Simulation summary

Calculations on the In–Cs pair (neutral atoms, isolated) (lowest-lying state found, unrestricted orbitals) with scalar-relativistic r²SCAN yield a net number of unpaired spins (1.6 Å apart) of 2, a net number of unpaired spins (1.8 Å apart) of 2, a net number of unpaired spins (2 Å apart) of 2, a net number of unpaired spins (2.2 Å apart) of 2, a net number of unpaired spins (2.4 Å apart) of 2 and a net number of unpaired spins (2.6 Å apart) of 2.

Calculations on the free, non-ionized titanium atom (spin-polarized, lowest-energy state found) with scalar-relativistic ωB97M-V yield a net number of unpaired spins of 2.

With scalar-relativistic MP2, we obtain for the Zr–Bi pair (neutral atoms, isolated) (lowest-lying state found, unrestricted orbitals) (remark: less sure, as one determinant describes the pair poorly; unlike r2SCAN's) a net number of unpaired spins (1.8 Å apart) of 1.

Calculations on the O–Mo pair (neutral atoms, isolated) (lowest-lying state found, unrestricted orbitals) with scalar-relativistic r²SCAN yield a net number of unpaired spins (0.15 Å apart) of 2, a net number of unpaired spins (0.2 Å apart) of 0.00, a net number of unpaired spins (0.25 Å apart) of 0.00, a net number of unpaired spins (0.3 Å apart) of 0.00, a net number of unpaired spins (0.35 Å apart) of 0.00 and a net number of unpaired spins (0.4 Å apart) of 0.00.

With scalar-relativistic MP2, we obtain for the Ti–Rb pair (neutral atoms, isolated) (lowest-lying state found, unrestricted orbitals) (remark: unlike r2SCAN's) a net number of unpaired spins (0.8 Å apart) of 1.

With scalar-relativistic r²SCAN, we obtain for an isolated pair of neutral N and Pb atoms (lowest electronic state found, spin-unrestricted) a net number of unpaired spins (0.2 Å apart) of 1, a net number of unpaired spins (0.25 Å apart) of 1, a net number of unpaired spins (0.3 Å apart) of 1, a net number of unpaired spins (0.35 Å apart) of 1, a net number of unpaired spins (0.4 Å apart) of 1 and a net number of unpaired spins (0.45 Å apart) of 1.

Calculations on the C–Al pair (neutral atoms, isolated) (lowest-lying state found, unrestricted orbitals) with scalar-relativistic r²SCAN yield a net number of unpaired spins (0.7 Å apart) of 1, a net number of unpaired spins (0.8 Å apart) of 1, a net number of unpaired spins (0.9 Å apart) of 1, a net number of unpaired spins (1 Å apart) of 1, a net number of unpaired spins (1.1 Å apart) of 1 and a net number of unpaired spins (1.2 Å apart) of 1.

Calculations on the H–Ba pair (neutral atoms, isolated) (lowest-lying state found, unrestricted orbitals) with scalar-relativistic CCSD(T) (remark: unlike r2SCAN's) yield a net number of unpaired spins (0.05 Å apart) of 1 and a net number of unpaired spins (0.07 Å apart) of 1.

Calculations on the Ne–Ga pair (neutral atoms, isolated) (lowest-lying state found, unrestricted orbitals) with scalar-relativistic CCSD(T) (remark: unlike r2SCAN's) yield a net number of unpaired spins (0.25 Å apart) of 1.

Calculations on a homonuclear pair of neutral molybdenum atoms in isolation (lowest-lying state found, unrestricted orbitals) with scalar-relativistic ωB97M-V (remark: unlike r2SCAN's) yield a net number of unpaired spins (0.3 Å apart) of 0.00, a net number of unpaired spins (0.4 Å apart) of 2, a net number of unpaired spins (0.5 Å apart) of 0.00, a net number of unpaired spins (0.6 Å apart) of 0.00 and a net number of unpaired spins (0.7 Å apart) of 0.00.

Calculations on the P–W pair (neutral atoms, isolated) (lowest-lying state found, unrestricted orbitals) with scalar-relativistic Hartree-Fock (remark: unlike r2SCAN's) yield a net number of unpaired spins (1.2 Å apart) of 5 and a net number of unpaired spins (1.3 Å apart) of 5.

Calculations on an isolated pair of neutral B and Nb atoms (lowest electronic state found, spin-unrestricted) with scalar-relativistic r²SCAN yield a net number of unpaired spins (0.125 Å apart) of 2, a net number of unpaired spins (0.15 Å apart) of 2, a net number of unpaired spins (0.2 Å apart) of 2, a net number of unpaired spins (0.25 Å apart) of 2, a net number of unpaired spins (0.3 Å apart) of 2 and a net number of unpaired spins (0.35 Å apart) of 2.

With scalar-relativistic r²SCAN, we obtain for a homonuclear pair of neutral selenium atoms in isolation (lowest-lying state found, unrestricted orbitals) a net number of unpaired spins (0.6 Å apart) of 4, a net number of unpaired spins (0.7 Å apart) of 2, a net number of unpaired spins (0.8 Å apart) of 2, a net number of unpaired spins (0.9 Å apart) of 2, a net number of unpaired spins (1 Å apart) of 2 and a net number of unpaired spins (1.1 Å apart) of 2.

With scalar-relativistic r²SCAN, we obtain for an isolated pair of neutral Fe and Te atoms (lowest electronic state found, spin-unrestricted) a net number of unpaired spins (1.3 Å apart) of 4, a net number of unpaired spins (1.4 Å apart) of 4, a net number of unpaired spins (1.5 Å apart) of 2, a net number of unpaired spins (1.6 Å apart) of 4, a net number of unpaired spins (1.8 Å apart) of 4 and a net number of unpaired spins (2 Å apart) of 4.

With scalar-relativistic r²SCAN, we obtain for the Mg–Ba pair (neutral atoms, isolated) (lowest-lying state found, unrestricted orbitals) a net number of unpaired spins (1.3 Å apart) of 2, a net number of unpaired spins (1.4 Å apart) of 2, a net number of unpaired spins (1.5 Å apart) of 2, a net number of unpaired spins (1.6 Å apart) of 2, a net number of unpaired spins (1.8 Å apart) of 2 and a net number of unpaired spins (2 Å apart) of 2.

With scalar-relativistic MP2, we obtain for a homonuclear pair of neutral lanthanum atoms in isolation (lowest-lying state found, unrestricted orbitals) (remark: unlike r2SCAN's) a net number of unpaired spins (1.1 Å apart) of 0.00, a net number of unpaired spins (2 Å apart) of 0.00 and a net number of unpaired spins (2.6 Å apart) of 0.00.